regular Si-Si bond near the Si4O5N2/Si(001) interface with an O atom added, 0.1 angstroms inside the Si4O5N2 (amorphous) from interface 2; HISS (remark: one site in one model; one charge is only metastable; the defect moves or rebonds away from this site; the same calculation in HSE06 missed its lab check); thermodynamic transition level ε(+2/0) relative to the Si valence band maximum -0.35 eV; thermodynamic transition level ε(+1/0) relative to the Si valence band maximum -0.89 eV
O_i near the interfaces of the HfO2/SiO2/Si(110) stack, in amorphous SiO2, 0.7 Å from interface 1 (SiO2 on the top Si(110) surface), bonded to 2 Si for q = 0 and 2 Si for q = -2; HSE (remark: one site in one model; one charge is only metastable; its rebonding leaves an atom further out short of a bond; the defect moves or rebonds away from this site; its depth differs with its charge; this method missed its lab check); thermodynamic transition level ε(0/-1) relative to the Si valence band maximum 4.05 eV; thermodynamic transition level (0/-1), energy below the conduction band minimum of Si -2.92 eV; (0/-1) charge transition level above the a-SiO2 VBM 7.61 eV; CTL (0/-1) depth below the a-SiO2 CBM -0.14 eV; (0/-1) charge transition level above the a-HfO2 VBM 6.90 eV; CTL (0/-1) depth below the a-HfO2 CBM -1.35 eV
N on Si's site with added H near the interface of SiO2 on Si(001) (model 2), 8.3 Å into the Si from interface 1; HSE (remark: one site in one model; one charge is only metastable; the passivant doesn't stay bonded at the defect; this method missed its lab check); thermodynamic transition level ε(+1/0) relative to the Si valence band maximum -0.39 eV
O_i near the interfaces of the Hf0.5Zr0.5O2/SiO2/Si(001) stack, 1.9 Å into the amorphous Hf0.5Zr0.5O2 from interface 3, the second interface of SiO2 with Hf0.5Zr0.5O2, bonded to 1 Hf + 1 O + 1 Zr at charge 0, bonded to 1 Hf + 1 Zr at charge -2; TASK (remark: one site in one model; one charge is only metastable; includes a wider rearrangement of the stack; the defect moves or rebonds away from this site; not converged with the cell's size; its depth differs with its charge; the same calculation in HSE06 missed its lab check); thermodynamic transition level ε(0/-2) relative to the Si valence band maximum -1.97 eV
a Si vacancy near the interface of HfO2 on Si(001), 1.6 Å into the Si from interface 2, the lower (001) face of Si against HfO2, at a site bonded to 4 Si; HISS (remark: one site in one model; one charge is only metastable; a nearby site is lower; a lower state of another sort isn't counted; the defect moves or rebonds away from this site; includes a wider rearrangement of the stack; not converged with the cell's size; the same calculation in HSE06 missed its lab check); thermodynamic transition level ε(+1/0) relative to the Si valence band maximum 1.85 eV
near-interface H interstitial in Si3N4/Si(001), 1.5 Å deep in the amorphous Si3N4 measured from interface #2, number of bonds: 1 to N for charge +1 e, 1 to Si for charge -1 e; HISS (remark: one site in one model; one charge is only metastable; the H stays a proton, with its electrons on the stack's own atoms; the same calculation in HSE06 missed its lab check); thermodynamic transition level ε(+1/0) relative to the Si valence band maximum 2.20 eV